Calculated properties

Task: estimate the GGA-PBEsol result for orthorhombic LaAg2ZnIn (Cmcm) (remark: doubtful: the cell and its end members may not have kept one structure).
Answer: LaAg2Zn2–LaAg2In2 mixing energy (I4/mmm endmembers as reference) 2.798 meV atom⁻¹